| Compound | System | Method | W 5d component of the MO hosting the attached electron after dissociation of the anion [%] | F 2p component of the MO hosting the attached electron after dissociation of the anion [%] | Excess-electron orbital weight outside the occupied shells of the isolated atoms (dissociated anion) [%] | Excess-electron orbital RMS radius, dissociated anion [angstrom] |
|---|---|---|---|---|---|---|
| gaseous WF6(thf) | name: hexafluoro(tetrahydrofuran)tungsten | ωB97M-V//ωB97X-D3(BJ) | 65 | 28 | 7 | 1.3 |